Calculated properties

AlF3 (Pmmn) by r2SCAN, with faces that a learned potential relaxed and DFT didn't => E_f (5 nm NP, from slabs relaxed by MLIP, not DFT) -3.755 eV atom⁻¹
Mo2 Si2 Te7 (P312) by r2SCAN+D4 => crystal density 5.53 g/cc, decomposition energy ΔEd (compound minus competing phases) 38 meV atom⁻¹